Al$_2$O$_3$ (amorphous, bare surface), N atom (in C4H12NSi; bonded to 2 C and Si, and to Al of the surface) of reacted SiMe3(NMe2) (split into C4H12NSi (on Al and O) and CH3 (on Al)), surface coverage 0.90 nm⁻²; r2SCAN+rVV10 (remark: one small patch, and a learned potential made the glass; other products may be lower); shortest N–C bond length: 1.47 Å; longest N–C bond length: 1.48 Å; N-Si bond distance: 1.79 Å; interatomic distance of the N-Al bond (adsorbate to substrate): 2.20 Å; vertical distance above the highest heavy atom of the adsorbate-free surface: 1.2 Å